With r²SCAN+D3(BJ)-ATM, we obtain for triclinic Mg$_2$Zn$_3$S$_3$O$_2$ (space group P1, #1) a mixing enthalpy with respect to C2 Mg$_2$Zn$_3$O$_5$ and C2 Mg$_2$Zn$_3$S$_5$ of 26.74 meV atom⁻¹.